1. clean Mo(110) surface, Hf atom (bonded to 4 O, and to Mo of the surface) of intact adsorbed Hf(OiPr)4, coverage 0.65 × 10¹⁴ cm⁻²: RPBE ΔSCF on r2SCAN+rVV10 geometries (remark: not checked against measurements; less sure for a transition metal in a compound) core-level Hf 4f7/2 binding-energy shift (relative to Hf bonded to 4 O in gaseous Hf(OiPr)4, after adding the adsorbate-free surface's work function) -1.26 eV
2. α-Al₂O₃ [#167], complex of carbon substituting for oxygen and yttrium substituting for aluminum, charge +1, spin 1/2, about C1 symmetry, nucleus: O with 1 C at 1.54 Å and 3 Al at 1.88 to 2.07 Å, 1.54 Å from the atom with the most spin: DD-PBE0 on HSE06 geometries (remark: a lower, rearranged state exists) ¹⁷O hyperfine coupling (A_xx + A_yy + A_zz)/3 -4.38 MHz, ¹⁷O anisotropic hfi parameter (A∥ − a)/2 -7.44 MHz, electric quadrupole interaction constant eQV_zz/h of O-17 -8.52 MHz, spin-up minus spin-down electron count in the atom's Voronoi cell 0.034 electrons
3. Si-Si bond scission of Si(OH)₃-Si(OH)₃ by water in aqueous solution (silicon cluster model), associative reaction in pure water with 3 more waters included explicitly: LC-ωPBE-D3(BJ)/SMD//B3LYP-D4 (remark: this method missed its lab check; the change with temperature is unreliable) log10 of the Eyring rate constant per bond (s⁻¹) in pure water at 80 °C -7.1, log10 of the Eyring rate constant per bond (s⁻¹) in pure water at 160 °C -5.3
4. initially bare GaAs(110), after adsorbing 3.0 Br per nm², removal of one surface atom as GaBr(g), 1.35 nm² cell: r2SCAN+rVV10 (remark: not checked against measurements; a rebuilt layer, which a real surface needn't reach; an upper bound) energy cost of removal at the easiest site found, with any ligands abstracted from the surface 2.92 eV
5. Si dangling bond (backed by two Si and one O) with Sb in place of the Si near the interface of La-doped HfO2/SiO2 on Si(001), 0.4 Å from the bottom SiO₂/Si(001) interface (interface 4), on the Si side: r2SCAN (remark: one site in one model; not checked against measurements) passivation reaction energy (negative if exothermic) exchanging atoms with rhombohedral Sb and Si (Fermi level at mid-gap of Si) -0.16 eV
6. SiCl₂OCH(CH₃)₂(a) → SiClOCH(CH₃)₂(a) + Cl(a) on Ti₅Si₃(0001)-Si/Ti: harmonic transition-state theory on r2SCAN+rVV10//rev-vdW-DF2 (remark: the same calculation in rev-vdW-DF2 missed its lab check on barriers; run without spin, with rev-vdW-DF2's change with spin added; the program warned about an electronic state; further bonds break past the saddle) log10(k_f/s⁻¹) at 200 °C 3.2, log10(k_f/s⁻¹) at 300 °C 4.9, log10(k_f/s⁻¹) at 400 °C 6.1, log10 of the reverse rate constant in s⁻¹ at 300 °C, per site at unit coverages -6.8
7. atomic I adsorbed on Al-terminated Ni2Al3(10-11): r2SCAN+rVV10//rev-vdW-DF2 (remark: the same calculation in rev-vdW-DF2 missed its lab check on binding energies) harmonic Gibbs free energy of adsorption at 10 Pa and 200 °C -2.47 eV, harmonic Gibbs free energy of adsorption at 10 Pa and 300 °C -2.27 eV, harmonic Gibbs free energy of adsorption at 10 Pa and 400 °C -2.07 eV
8. sphalerite-type AlN with Mg and Ge occupying 12.5% and 12.5% of the cation sublattice, respectively, fully relaxed Al₃₆Mg₆Ge₆N₄₈ supercell, one special quasi-random structure: r2SCAN (remark: not checked against measurements) ΔE vs. wurtzite (B4) 12.2 meV per formula unit
9. clean Al(111) surface, reacted Sn(NMe2)4 (split into C6H18N3Sn (on Al) and C2H6N (on Al)), coverage 0.91 × 10¹⁴ cm⁻²: r2SCAN on r2SCAN+rVV10 geometries (remark: other products may be lower) electron work function (EWF) with adsorbate 3.52 eV
10. (CH₃)₂NNH₂(ad) → CH₃N(CH₂)NH₂(ad) + H(ad) on EtCp/Rh(111) (EtCp precoverage 1.9 × 10¹⁴ cm⁻²), cell cross-section 1.57 nm^2: harmonic transition-state theory on optB88-vdW//rev-vdW-DF2 (remark: the same calculation in rev-vdW-DF2 missed its lab check on clean surfaces' barriers; may be too fast, as any rise to the separated fragments isn't counted) log10(k_f/s⁻¹) at 200 °C 5.7, log10(k_f/s⁻¹) at 300 °C 7.0, log10(k_f/s⁻¹) at 400 °C 7.9
11. zinc blende Zn0.67Mg0.33O with Ca on 4.17% of the cation sites, stress-free, one quasi-random Zn30Mg16Ca2O48 cell: HSE06 on r2SCAN+rVV10 geometries (remark: this method missed its lab check) computed energy band gap (counting any defect levels) 3.30 eV
12. gaseous MgCl(OEt), name: chloro(ethoxo)magnesium: binary-encounter-Bethe (BEB) theory on G0W0 levels//ωB97X-D3(BJ) (remark: not checked against measurements) total electron ionization cross section at 12 eV 0.450 Å², total electron ionization cross section at 15 eV 2.16 Å², total electron ionization cross section at 20 eV 5.41 Å², total electron ionization cross section at 30 eV 9.82 Å², total electron ionization cross section at 50 eV 13.3 Å², total electron ionization cross section at 70 eV 13.9 Å²